Calculated properties

LDA on r²SCAN+rVV10 geometries run on a free-standing (110) film of 5 cation layers cut from rock salt (Fm-3m) ZnO, bare (remark: not checked against measurements) finished: energy of the crystal that it was cut from relative to the bulk wurtzite (P63mc) phase = 216.6 meV per cation
one-shot HSE06 on r²SCAN+rVV10 orbitals and geometries run on free-standing (100) film of 2 cation layers cut from body-centred tetragonal (P42/mnm) AlN, indexing cell: 5.3 × 5.3 × 3.1 Å, adsorbates: none (remark: not checked against measurements) finished: energy of the crystal that it was cut from relative to the bulk wurtzite (P63mc) phase = 66.6 meV per cation
r²SCAN+rVV10 run on 10-cation-layer free-standing (110) slab of NaCl-type GaN (Fm-3m), zero adsorbate coverage (remark: not checked against measurements) finished: energy of the crystal that it was cut from relative to the bulk wurtzite (P63mc) phase = 867.8 meV per cation